* interstitial H near the interface of SiO2 on Si(110), 7.7 Å into the Si from interface 1, bonded to 2 Si at charge +1, bonded to 1 Si at charge -1: HISS (remark: one site in one model; a metastable level in HSE06; the same calculation in HSE06 missed its lab check) E_t − E_v (+1/0), Si 1.23 eV, E_t − E_v (0/-1), Si 0.90 eV